Calculated properties

hexagonal As3Nb4Se in P-6m2, (0001) facet
functional: PBEsol
surface energy σ: 1.56 J/m²

ReMn2B in Cmcm, (010) surface
functional: r2SCAN
surface energy σ: 2.52 J/m²

rhombohedral LuSbTe3 in R-3m, (10-14) facet
functional: r2SCAN+rVV10
surface energy σ: 0.58 J/m²

NbON in Pca21, (111) surface
functional: r2SCAN+rVV10
surface energy σ: 1.66 J/m²

SnPo in Fm-3m, (111) surface
functional: r2SCAN+rVV10
surface energy σ: 0.40 J/m²

Ti2Ta2Ga5Sb3 in P2, (010) surface
functional: r2SCAN+rVV10
surface energy σ: 1.35 J/m²

CdI2-type zirconium ditelluride, (0001) facet
functional: r2SCAN+D4
surface energy σ: 0.13 J/m²

rhombohedral Ca-La-In compound Ca3La3In2 in R-3m, (01-12) facet
functional: r2SCAN
surface energy σ: 0.70 J/m²